Simulation summary

compound & symmetry & method & volume per atom [Å^3/atom] \\
\hline
Ba$_2$NdTaO$_6$ & C2/m & r2SCAN & 15.9 \\